Calculated properties

r²SCAN+D4 predicts that Sb2S3 (R-3m, No. 166) has a G-modulus of 21 GPa and a Young's modulus (Y) of 52 GPa.